Task: estimate the r2SCAN+rVV10 on rescaled rev-vdW-DF2 geometries result for Al/Ir-terminated IrAl(110) with one Ir atom 2.3 Å below the surface replaced by Ta (remark: the same calculation in rev-vdW-DF2 missed its lab check on pure metals).
Answer: substitution energy (Ta taken from solid Ta, Ir returned to solid Ir) 1.68 eV and segregation energy (from the like site 4.4 Å deep, negative if this site is favored) -1.57 eV

Task: estimate the BEEF-vdW on rescaled rev-vdW-DF2 geometries result for Zn-doped Pd(111) (one substitutional Zn in the topmost layer) (remark: the same calculation in rev-vdW-DF2 missed its lab check on pure metals).
Answer: substitution energy (Zn taken from solid Zn, Pd returned to solid Pd) -1.50 eV and segregation energy (from the like site 4.5 Å deep, negative if this site is favored) -0.01 eV

Task: estimate the r2SCAN+rVV10 on rescaled rev-vdW-DF2 geometries result for Mo in place of one Si atom 2.7 Å below the Si-terminated IrSi(011) surface (axes b < a < c) (remark: the same calculation in rev-vdW-DF2 missed its lab check on pure metals; a whole plane shifted sideways, so it may depend on the slab's size).
Answer: substitution energy (Mo taken from solid Mo, Si returned to solid Si) 2.11 eV

Q: What does r2SCAN+rVV10 on rescaled rev-vdW-DF2 geometries give for Mg in place of one Si atom 0.6 Å below the Co/Si-terminated CoSi(100) surface (remark: the same calculation in rev-vdW-DF2 missed its lab check on pure metals; the slab may have a lower magnetic state; the clean slab may be magnetic)?
A: The substitution energy (Mg taken from solid Mg, Si returned to solid Si) is 1.11 eV.

Task: estimate the RPBE on rescaled rev-vdW-DF2 geometries result for W-doped Ir(100) (one substitutional W in the topmost layer) (remark: the same calculation in rev-vdW-DF2 missed its lab check on pure metals; the real surface reconstructs, unlike this one).
Answer: substitution energy (W taken from solid W, Ir returned to solid Ir) -0.21 eV and segregation energy (from the like site 3.8 Å deep, negative if this site is favored) 0.72 eV

Task: estimate the BEEF-vdW on rescaled rev-vdW-DF2 geometries result for P-doped Mo(110) (one substitutional P in the topmost layer) (remark: the same calculation in rev-vdW-DF2 missed its lab check on pure metals).
Answer: substitution energy (P taken from gaseous PH3 minus 3/2 H2, Mo returned to solid Mo) -1.89 eV and segregation energy (from the like site 4.4 Å deep, negative if this site is favored) -1.84 eV

Q: What does RPBE on rescaled rev-vdW-DF2 geometries give for one W-for-Si substitution 2.5 Å deep in tetragonal MoSi2(112) with Si termination (remark: the same calculation in rev-vdW-DF2 missed its lab check on pure metals)?
A: The substitution energy (W taken from solid W, Si returned to solid Si) is 2.06 eV and the segregation energy (from the like site 4.4 Å deep, negative if this site is favored) is -0.37 eV.

Task: estimate the PBEsol on r2SCAN geometries result for substitutional zirconium on an tungsten site in a-WN (avg. over sites) (remark: not checked against measurements; a learned potential made the glass).
Answer: substitution energy (against bulk Zr and bulk W) -2.47 eV

Task: estimate the BEEF-vdW on rescaled rev-vdW-DF2 geometries result for substitutional As on the Ni site 0.7 Å below the Ni-terminated δ-Ni2Si(100) surface (As relaxes to an off-site position, axes chosen so that b < a < c) (remark: the same calculation in rev-vdW-DF2 missed its lab check on pure metals; the clean slab may be magnetic).
Answer: substitution energy (As taken from gaseous AsH3 minus 3/2 H2, Ni returned to ferromagnetic solid Ni) -0.53 eV

Task: estimate the RPBE on rescaled rev-vdW-DF2 geometries result for Sn-doped Rh(100) (one substitutional Sn in the topmost layer) (remark: the same calculation in rev-vdW-DF2 missed its lab check on pure metals).
Answer: substitution energy (Sn taken from solid α-Sn, Rh returned to solid Rh) -1.87 eV and segregation energy (from the like site 3.7 Å deep, negative if this site is favored) -1.42 eV

Task: estimate the r2SCAN+rVV10 on rescaled rev-vdW-DF2 geometries result for substitutional Cl at the Ni site 0.5 Å below the Ni/Si-terminated NiSi(111) surface (Cl relaxes to an off-site position, axes chosen so that b < a < c) (remark: the same calculation in rev-vdW-DF2 missed its lab check on pure metals; metastable, as the impurity lies lower away from the site).
Answer: substitution energy (Cl taken from gaseous HCl minus ½ H2, Ni returned to ferromagnetic solid Ni) 0.57 eV

Task: estimate the BEEF-vdW on rescaled rev-vdW-DF2 geometries result for Cl substituting for one Ti atom 4.5 Å beneath the Si-terminated (021) surface of C49-TiSi2 (axes a < c < b, Cl relaxes off the site) (remark: the same calculation in rev-vdW-DF2 missed its lab check on pure metals; the real surface would probably be partly covered by its own adatoms; a host atom moved far off its site).
Answer: substitution energy (Cl taken from gaseous HCl minus ½ H2, Ti returned to solid Ti) 5.76 eV

Task: estimate the BEEF-vdW on rescaled rev-vdW-DF2 geometries result for Al/Co-terminated CoAl(110) with one Co atom 4.1 Å below the surface replaced by Pt (remark: the same calculation in rev-vdW-DF2 missed its lab check on pure metals).
Answer: substitution energy (Pt taken from solid Pt, Co returned to ferromagnetic solid Co) -0.48 eV

Task: estimate the rev-vdW-DF2 result for nickel incorporated at one Si lattice site 4.6 Å beneath the NiSi2(111) surface (Si-terminated) (remark: this method missed its lab check on pure metals).
Answer: substitution energy (Ni taken from ferromagnetic solid Ni, Si returned to solid Si) -0.46 eV

Q: What does rev-vdW-DF2 give for the Al_Ru antisite 4.3 Å below the Al-terminated RuAl(100) surface (remark: this method missed its lab check on pure metals)?
A: The substitution energy (Al taken from solid Al, Ru returned to solid Ru) is 0.17 eV.

Task: estimate the RPBE on r2SCAN geometries result for K on Ta's site in amorphous Ta36Si14N50 (mean over sites) (remark: not checked against measurements; a learned potential made the glass; only 1 site gave a value).
Answer: substitution energy (against bulk K and bulk Ta) 3.14 eV